{"compound": "Y at the Σ3 (111)[1-10] symmetric tilt grain boundary of bcc Mo", "system": "one solute atom per 0.69 nm²", "method": "r²SCAN", "remark": "not checked against measurements", "solute segregation energy at the fracture surface, lowest-energy site of both surfaces, relative to a substitutional site in bulk Mo (negative means attraction to the surface) [eV]": -3.46}
{"compound": "alpha-quartz SiO2", "space_group": "P3221", "system": "F on O's site next to Mg on Si's site, net spin 0 μB at charge +1 and 1 μB at charge 0", "method": "r²SCAN", "remark": "it has rearranged away from the named sites; the spin is unsure; one charge would lose its carrier to a band; such energies were too low in their lab check", "vertical emission energy for radiative capture of an electron by the defect in charge state +1 [eV]": 1.26, "vertical hole photoionization energy of the defect in charge state +1 [eV]": 5.35}
{"compound": "substitutional nitrogen (N_O) near the interface in an amorphous SiO2-on-InGaZnO4 stack, both layers amorphous", "system": "2.5 Å into the amorphous InGaZnO4 from interface 1, at a site bonded to 1 Ga + 1 In + 1 Zn", "method": "HISS", "remark": "one site in one model; a metastable level in HSE06; the glass itself may hold the carrier; includes a wider rearrangement of the stack; not converged with the cell's size; the same calculation in HSE06 missed its lab check", "Et − Ev (+2/+1), a-InGaZnO4 [eV]": 3.07}
{"compound": "bare, unpassivated (100) TiN", "system": "C atom (in CH3; bonded to 3 H, and to Ti of the surface) of the adsorbed product of the step AlMe2(OiPr) → AlMe(OiPr)* + Me*, coverage 0.86 per nm²", "method": "r2SCAN+rVV10", "remark": "the program warned about the relaxation's electronic state; the product may have lower forms", "bonded C–H distance [Å]": 1.10, "adsorbate–surface C–Ti bond length [Å]": 2.17, "height relative to the topmost heavy atom of the surface before adsorption [Å]": 2.3}